Relaxed structures from a DFT study of the reaction N-GaEt2* + NH3 + NH3 → N-GaEt(NH2)* + C2H6 + NH3 (co-reactant's ligand exchange; following N-H* + GaEt3 → N-GaEt2* + C2H6; the grafted Ga is bonded to one N and one NH2 of the surface) on β-Si3N4(0001) with 6.0 NH2 and 6.0 NH per nm²

They can include metastable forms, forms that only their symmetry keeps from distorting, and reference structures, such as a clean host or a free molecule. Many lattices were held, and may come from another functional. Learned potentials proposed many of the starting structures, and made any amorphous part.

A slab (2 C, 1 Ga, 51 H, 70 N and 45 Si atoms), relaxed in r2SCAN+rVV10 with the first 60 atoms held:
169
Lattice="13.1581 0 0 -6.5791 11.3953 0 0 0 27.5" pbc="T T F"
H 10.907 0.976 6
H 6.859 1.361 6
H 1.971 1.461 6
H 4.328 4.775 6
H 0.28 5.159 6
H 8.55 5.26 6
H -2.251 8.573 6
H 6.859 8.958 6
H 1.971 9.058 6
H 4.546 1.866 6.36
H -0.657 2.727 6.36
H 9.268 3.005 6.359
H -2.033 5.664 6.36
H 5.922 6.525 6.36
H 2.69 6.803 6.359
H 4.546 9.463 6.36
H -0.657 10.323 6.36
H -3.89 10.602 6.359
N 8.772 0 7.197
Si 10.487 0.212 7.197
Si 7.731 1.378 7.197
Si 1.52 2.207 7.197
N -0.203 2.392 7.197
N 4.609 2.426 7.197
N 8.752 2.779 7.197
N 2.193 3.798 7.197
Si 3.908 4.011 7.197
Si 1.152 5.177 7.197
Si 8.099 6.006 7.197
N -1.97 6.225 7.197
N 6.376 6.19 7.197
N 2.173 6.577 7.197
N -4.386 7.597 7.197
Si -2.672 7.809 7.197
Si 7.731 8.975 7.197
Si 1.52 9.804 7.197
N -0.203 9.989 7.197
N 4.609 10.023 7.197
N -4.406 10.375 7.197
N 4.386 0 8.649
N 10.985 1.02 8.649
N 1.97 1.372 8.649
N 6.782 1.406 8.649
Si 5.059 1.591 8.649
Si -1.152 2.42 8.649
Si 9.251 3.586 8.649
N -2.193 3.798 8.649
N 4.406 4.818 8.649
N 0.203 5.205 8.649
N 8.549 5.171 8.649
Si -1.52 5.39 8.649
Si 5.427 6.218 8.649
Si 2.672 7.384 8.649
N 4.386 7.597 8.649
N -2.173 8.617 8.649
N 1.97 8.969 8.649
N 6.782 9.003 8.649
Si 5.059 9.188 8.649
Si -1.152 10.017 8.649
Si -3.908 11.183 8.649
Si 10.491 0.195 10.096
Si 7.738 1.385 10.095
Si 1.506 2.207 10.101
N -0.219 2.395 10.089
N 4.616 2.412 10.096
N 8.749 2.793 10.093
N 2.193 3.798 10.13
Si 3.914 3.999 10.101
Si 1.16 5.189 10.098
Si 8.087 6.009 10.101
N -1.963 6.216 10.093
N 6.362 6.191 10.093
N 2.185 6.585 10.09
N -4.381 7.598 10.131
Si -2.66 7.807 10.11
Si 7.741 8.986 10.102
Si 1.501 9.804 10.096
N -0.223 9.99 10.107
N 4.625 10.011 10.094
N -4.395 10.39 10.103
N 2.192 11.394 10.121
N 10.988 1.003 11.544
N 6.791 1.405 11.549
Si -1.184 2.415 11.533
N 0.209 5.217 11.549
Si -1.511 5.375 11.543
Si 2.675 7.403 11.546
N 1.974 8.976 11.531
N 1.949 1.378 11.563
Si 5.072 1.579 11.552
Si 9.224 3.597 11.559
N 10.941 3.797 11.631
N 4.418 4.799 11.554
N 8.521 5.174 11.559
Si 5.421 6.208 11.556
N 4.393 7.597 11.645
N -2.163 8.601 11.578
N 6.804 9.011 11.557
Si 5.085 9.185 11.555
Si -1.132 10.005 11.608
Si -3.908 11.196 11.569
N -2.191 11.393 11.66
N -0.189 2.455 12.906
N 4.571 2.453 12.94
N 8.729 2.711 12.945
N -2.018 6.219 12.938
N 6.419 6.221 12.944
N 2.179 6.518 12.921
N 4.596 10.051 12.941
Si 10.496 0.22 13.008
Si 7.734 1.316 12.992
Si 1.494 2.235 12.997
Si 3.896 4.028 13.013
Si 1.144 5.165 13.005
Si 8.113 6.013 13.019
Si -2.675 7.79 13.017
Si 7.728 8.967 13.023
Si 1.536 9.789 13
N -0.144 10.021 12.987
N -4.407 10.331 12.956
N 2.193 3.802 13.163
N -4.382 7.602 13.168
N 2.218 11.377 13.159
H 4.153 1.824 13.621
H 9.504 2.648 13.611
H -0.527 3.126 13.597
H -2.48 5.584 13.593
H 2.937 6.469 13.602
H 6.085 6.912 13.619
H 4.118 9.42 13.592
H -3.809 10.484 13.775
N 2.223 8.948 14.348
N 10.917 1.14 14.413
N 6.74 1.22 14.442
N 4.33 4.928 14.422
N 0.15 5.078 14.417
N 8.692 5.182 14.418
N 6.735 8.881 14.433
N 1.912 1.448 14.468
H 11.895 1.365 14.541
H 6.021 1.937 14.489
H 5.308 5.149 14.549
H -0.58 5.769 14.514
H 1.897 8.004 14.503
N -2.068 8.488 14.511
H 8.386 4.227 14.552
H 6.035 9.6 14.552
H 1.516 0.535 14.652
Ga -0.847 10.477 14.715
H 3.594 0.569 14.884
H -1.467 7.837 15.004
H -2.781 8.835 15.146
H 2.196 9.478 15.209
H 10.507 0.79 15.27
H 7.323 1.285 15.272
H 1.824 2.046 15.28
H 3.907 4.6 15.281
H 0.647 4.928 15.285
H 8.645 5.715 15.277
H 7.231 8.689 15.294
N -2.524 11.154 15.283
H 0.479 8.908 16.314
H -2.448 11.351 16.279
C 0.012 9.892 16.428
H 1.849 11.091 16.459
H -0.843 9.733 17.102
C 0.982 10.864 17.096
H 7.075 0.427 17.314
H 1.379 10.49 18.048

A slab (2 C, 1 Ga, 51 H, 70 N and 45 Si atoms), relaxed in r2SCAN+rVV10 with the first 60 atoms held:
169
Lattice="13.1581 0 0 -6.5791 11.3953 0 0 0 27.5" pbc="T T F"
H 10.907 0.976 6
H 6.859 1.361 6
H 1.971 1.461 6
H 4.328 4.775 6
H 0.28 5.159 6
H 8.55 5.26 6
H -2.251 8.573 6
H 6.859 8.958 6
H 1.971 9.058 6
H 4.546 1.866 6.36
H -0.657 2.727 6.36
H 9.268 3.005 6.359
H -2.033 5.664 6.36
H 5.922 6.525 6.36
H 2.69 6.803 6.359
H 4.546 9.463 6.36
H -0.657 10.323 6.36
H -3.89 10.602 6.359
N 8.772 0 7.197
Si 10.487 0.212 7.197
Si 7.731 1.378 7.197
Si 1.52 2.207 7.197
N -0.203 2.392 7.197
N 4.609 2.426 7.197
N 8.752 2.779 7.197
N 2.193 3.798 7.197
Si 3.908 4.011 7.197
Si 1.152 5.177 7.197
Si 8.099 6.006 7.197
N -1.97 6.225 7.197
N 6.376 6.19 7.197
N 2.173 6.577 7.197
N -4.386 7.597 7.197
Si -2.672 7.809 7.197
Si 7.731 8.975 7.197
Si 1.52 9.804 7.197
N -0.203 9.989 7.197
N 4.609 10.023 7.197
N -4.406 10.375 7.197
N 4.386 0 8.649
N 10.985 1.02 8.649
N 1.97 1.372 8.649
N 6.782 1.406 8.649
Si 5.059 1.591 8.649
Si -1.152 2.42 8.649
Si 9.251 3.586 8.649
N -2.193 3.798 8.649
N 4.406 4.818 8.649
N 0.203 5.205 8.649
N 8.549 5.171 8.649
Si -1.52 5.39 8.649
Si 5.427 6.218 8.649
Si 2.672 7.384 8.649
N 4.386 7.597 8.649
N -2.173 8.617 8.649
N 1.97 8.969 8.649
N 6.782 9.003 8.649
Si 5.059 9.188 8.649
Si -1.152 10.017 8.649
Si -3.908 11.183 8.649
Si 10.491 0.192 10.097
Si 7.739 1.386 10.087
Si 1.507 2.206 10.099
N -0.217 2.386 10.088
N 4.614 2.412 10.094
N 8.754 2.789 10.09
N 2.195 3.796 10.127
Si 3.913 4 10.099
Si 1.162 5.187 10.097
Si 8.089 6.012 10.1
N -1.959 6.217 10.088
N 6.362 6.192 10.093
N 2.185 6.587 10.09
N -4.377 7.6 10.126
Si -2.653 7.809 10.121
Si 7.742 8.984 10.101
Si 1.49 9.801 10.101
N -0.232 9.994 10.123
N 4.618 10.007 10.094
N -4.396 10.39 10.1
N 2.189 11.392 10.128
N 10.988 0.994 11.55
N 6.791 1.422 11.544
Si 5.065 1.579 11.545
Si -1.179 2.405 11.533
Si 9.239 3.608 11.544
N 0.216 5.207 11.544
Si -1.504 5.367 11.531
Si 2.67 7.402 11.548
N 1.948 8.97 11.546
N 1.95 1.377 11.56
N 10.954 3.788 11.609
N 4.417 4.796 11.554
N 8.519 5.17 11.551
Si 5.421 6.207 11.556
N 4.389 7.596 11.645
N -2.152 8.588 11.598
N 6.8 9.012 11.552
Si 5.083 9.182 11.555
Si -1.144 10.001 11.64
Si -3.913 11.192 11.566
N 4.383 0 11.667
N -0.19 2.443 12.917
N 4.554 2.446 12.942
N 8.763 2.724 12.933
N -2.018 6.192 12.913
N 6.42 6.205 12.942
N 2.185 6.504 12.918
N 4.584 10.043 12.942
N -4.416 10.328 12.949
Si 10.496 0.213 13.014
Si 7.772 1.345 12.951
Si 1.495 2.226 12.997
Si 3.887 4.031 13.012
Si 1.136 5.161 13.009
Si 8.118 6.008 13.018
Si 7.731 8.952 13.016
Si 1.521 9.789 13.015
N -0.162 10.069 13.044
N -4.385 7.593 13.138
Si -2.668 7.757 13.055
N 2.186 3.795 13.172
N 2.208 11.382 13.173
H 4.066 1.818 13.58
H 9.535 2.665 13.6
H -0.524 3.128 13.595
H -2.416 5.558 13.604
H 2.949 6.445 13.593
H 6.094 6.898 13.619
H 4.122 9.409 13.601
H -3.764 10.425 13.732
H 5.988 2.088 14.254
N 10.912 1.13 14.422
N 6.73 1.391 14.393
N 4.331 4.922 14.42
N 0.145 5.091 14.422
N 8.696 5.198 14.422
H 1.912 7.957 14.439
N 2.194 8.924 14.352
N 6.74 8.861 14.427
N 1.945 1.408 14.453
H 11.889 1.36 14.549
H 5.305 5.164 14.543
H 1.523 0.498 14.599
H 8.395 4.262 14.641
H -0.553 5.81 14.558
N -2.154 8.261 14.604
H 6.054 9.588 14.576
H -1.146 8.252 14.721
Ga -0.619 10.892 14.742
H 3.588 0.46 14.906
H -2.519 9.135 14.987
H 7.273 1.634 15.218
H 8.845 5.773 15.24
H 2.121 9.401 15.238
H 10.507 0.769 15.277
H 1.827 1.989 15.275
H 3.904 4.613 15.283
H 0.648 4.901 15.279
H 7.242 8.632 15.276
N -2.424 11.087 15.26
H -2.456 11.167 16.273
H 0.507 8.292 16.449
C 0.336 10.473 16.447
H 1.409 10.702 16.382
C 0.108 9.098 17.075
H -0.065 11.241 17.128
H -0.96 8.892 17.201
H 0.578 9.003 18.06

A slab (2 C, 1 Ga, 51 H, 70 N and 45 Si atoms), relaxed in r2SCAN+rVV10 with the first 60 atoms held:
169
Lattice="13.1581 0 0 -6.5791 11.3953 0 0 0 27.5" pbc="T T F"
H 10.907 0.976 6
H 6.859 1.361 6
H 1.971 1.461 6
H 4.328 4.775 6
H 0.28 5.159 6
H 8.55 5.26 6
H -2.251 8.573 6
H 6.859 8.958 6
H 1.971 9.058 6
H 4.546 1.866 6.36
H -0.657 2.727 6.36
H 9.268 3.005 6.359
H -2.033 5.664 6.36
H 5.922 6.525 6.36
H 2.69 6.803 6.359
H 4.546 9.463 6.36
H -0.657 10.323 6.36
H -3.89 10.602 6.359
N 8.772 0 7.197
Si 10.487 0.212 7.197
Si 7.731 1.378 7.197
Si 1.52 2.207 7.197
N -0.203 2.392 7.197
N 4.609 2.426 7.197
N 8.752 2.779 7.197
N 2.193 3.798 7.197
Si 3.908 4.011 7.197
Si 1.152 5.177 7.197
Si 8.099 6.006 7.197
N -1.97 6.225 7.197
N 6.376 6.19 7.197
N 2.173 6.577 7.197
N -4.386 7.597 7.197
Si -2.672 7.809 7.197
Si 7.731 8.975 7.197
Si 1.52 9.804 7.197
N -0.203 9.989 7.197
N 4.609 10.023 7.197
N -4.406 10.375 7.197
N 4.386 0 8.649
N 10.985 1.02 8.649
N 1.97 1.372 8.649
N 6.782 1.406 8.649
Si 5.059 1.591 8.649
Si -1.152 2.42 8.649
Si 9.251 3.586 8.649
N -2.193 3.798 8.649
N 4.406 4.818 8.649
N 0.203 5.205 8.649
N 8.549 5.171 8.649
Si -1.52 5.39 8.649
Si 5.427 6.218 8.649
Si 2.672 7.384 8.649
N 4.386 7.597 8.649
N -2.173 8.617 8.649
N 1.97 8.969 8.649
N 6.782 9.003 8.649
Si 5.059 9.188 8.649
Si -1.152 10.017 8.649
Si -3.908 11.183 8.649
N 8.772 -0.001 10.136
Si 10.494 0.2 10.103
Si 7.739 1.391 10.1
Si 1.505 2.207 10.102
N -0.22 2.391 10.095
N 4.614 2.413 10.092
N 8.761 2.792 10.093
N 2.192 3.798 10.133
Si 3.913 3.998 10.101
Si 1.159 5.189 10.101
Si 8.085 6.006 10.102
N -1.963 6.211 10.095
N 6.361 6.19 10.094
N 2.18 6.591 10.094
N -4.386 7.597 10.135
Si -2.664 7.798 10.102
Si 7.737 8.987 10.102
Si 1.505 9.803 10.104
N -0.219 9.989 10.094
N 4.618 10.01 10.095
N -4.399 10.388 10.094
N 6.792 1.422 11.547
N 4.385 -0.001 11.644
N 10.991 1.001 11.559
N 1.947 1.372 11.556
Si 5.073 1.586 11.551
Si -1.164 2.409 11.556
Si 9.246 3.6 11.555
N -2.193 3.798 11.647
N 4.413 4.799 11.556
N 0.215 5.219 11.556
N 8.53 5.173 11.556
Si -1.505 5.385 11.555
Si 5.416 6.206 11.555
Si 2.668 7.4 11.555
N 4.386 7.595 11.645
N -2.164 8.599 11.557
N 1.95 8.972 11.558
N 6.794 9.018 11.558
Si 5.073 9.182 11.557
Si -1.162 10.007 11.557
Si -3.913 11.197 11.556
N -0.159 2.43 12.938
N 4.545 2.446 12.929
N 8.758 2.718 12.932
N -2.023 6.246 12.937
N 6.422 6.224 12.937
N 2.185 6.512 12.933
N -0.156 10.033 12.939
N 4.548 10.039 12.937
N -4.399 10.317 12.937
Si 10.474 0.222 13.02
Si 7.709 1.367 13.019
Si 1.535 2.208 13.018
Si 3.894 4.023 13.016
Si 1.145 5.16 13.016
Si 8.116 6.007 13.018
Si -2.682 7.821 13.017
Si 7.724 8.959 13.019
Si 1.539 9.8 13.028
N 8.767 0.004 13.207
N 2.191 3.796 13.185
N -4.385 7.596 13.187
H 4.122 1.811 13.608
H 9.515 2.67 13.616
H -0.489 3.125 13.61
H -2.449 5.612 13.615
H 2.946 6.459 13.612
H 6.089 6.914 13.612
H 4.113 9.409 13.615
H -3.639 10.269 13.617
H -0.486 10.732 13.608
N 10.949 1.114 14.424
N 6.718 1.33 14.42
N 2.09 1.369 14.422
H 6.031 2.081 14.422
N 4.352 4.919 14.42
N 0.139 5.096 14.421
N 8.673 5.169 14.425
N -2.218 8.725 14.418
N 6.719 8.891 14.422
N 2.098 8.958 14.423
H 1.78 0.413 14.538
H 11.933 1.35 14.477
H 8.358 4.215 14.55
H 5.333 5.152 14.512
H -0.532 5.845 14.535
H 1.821 7.987 14.491
H -1.228 8.926 14.495
H 6.033 9.624 14.538
H 10.635 0.695 15.292
H 1.997 1.895 15.282
H 3.969 4.573 15.289
H 0.645 4.92 15.28
H 8.591 5.698 15.283
H -2.592 8.361 15.286
H 7.215 8.704 15.284
H 1.898 9.456 15.289
Ga 7.599 1.021 16.019
H 9.534 2.613 16.287
H -0.126 10.241 16.434
N 0.682 10.765 16.742
C 8.78 2.245 16.991
H 8.173 3.12 17.263
H 0.914 10.535 17.696
H 10.045 0.762 17.977
C 9.43 1.632 18.23
H 10.08 2.346 18.748
H 8.682 1.294 18.953
